First-principles data

gaseous NiCl2(PH3), name: dichloro(phosphine)nickel by ωB97M-V without VV10//ωB97X-D3(BJ) (remark: not checked against measurements) => α_iso (static, electronic) 12.5 Å3
gaseous AlH(NHtBu), name: (tert-butylamido)hydridoaluminium by ωB97M-V without VV10//ωB97X-D3(BJ) (remark: not checked against measurements) => α_iso (static, electronic) 14.6 Å3
gaseous PH(NHMe)2, name: bis(methylamino)phosphine by ωB97M-V without VV10//ωB97X-D3(BJ) (remark: not checked against measurements) => α_iso (static, electronic) 10.5 Å3
gaseous ZnH(NHtBu), name: (tert-butylamido)hydridozinc by ωB97M-V without VV10//ωB97X-D3(BJ) (remark: not checked against measurements) => α_iso (static, electronic) 12.8 Å3
gaseous LaEtCl2, name: dichloro(ethyl)lanthanum by ωB97M-V without VV10//ωB97X-D3(BJ) (remark: not checked against measurements) => α_iso (static, electronic) 15.0 Å3
gaseous Ta(NtBu)(OH), name: (tert-butylimido)(hydroxo)tantalum by ωB97M-V without VV10//ωB97X-D3(BJ) (remark: not checked against measurements; spin-contaminated) => α_iso (static, electronic) 19.6 Å3
gaseous Nb(NtBu)(NEt2)3, name: (tert-butylimido)tris(diethylamido)niobium (TBTDEN) by ωB97M-V without VV10//ωB97X-D3(BJ) (remark: not checked against measurements) => α_iso (static, electronic) 41.8 Å3
gaseous Si(NMe2)3(OH), name: tris(dimethylamino)(hydroxy)silane by ωB97M-V without VV10//ωB97X-D3(BJ) (remark: not checked against measurements) => α_iso (static, electronic) 19.2 Å3